First-principles data

1. corundum-type indium sesquioxide(0001) surface in R-3c, rhombohedral, d_slab = 7.3 Å: HSE06@PBE EA 4.90 eV; vs observed: In2O3 (Ia-3): electron affinity = 4.5 eV
2. KO3Cl phase II in R3m, (11-20) surface, 5.7 Å film: HSE06@PBE EA 0.82 eV
3. Al2 Ga1 Li3 O6(100) surface in C2/m, monoclinic, d_slab = 8.7 Å: DFT (PBEsol) EA 2.66 eV
4. As3 In4 N1(11-20) surface in R3m, rhombohedral, d_slab = 6.1 Å: DFT (PBEsol) EA 4.31 eV
5. 2H-copper indium oxide(11-20) surface, d_slab = 5.0 Å: PBE+D4 EA 4.31 eV
6. Pb4TeSSe2 in P4mm, (110) surface, 15.4 Å film: DFT (r2SCAN) EA 3.79 eV
7. ordered Ge₀.₅Si₀.₅O₂(001) surface in P2₁, monoclinic, d_slab = 7.0 Å: RPBE EA 5.06 eV
8. C3 Ge5 Si2(11-20) surface in R3m, rhombohedral, d_slab = 6.9 Å: DFT (r2SCAN) EA 4.41 eV